Calculated properties

Ti5NiSb3 (space group P63/mcm), dilute Cr solute by r2SCAN (remark: it replaces Ni; with a chemical potential of -0.71 eV for the replaced atom) → enthalpy of solution from the pure element 0.88 eV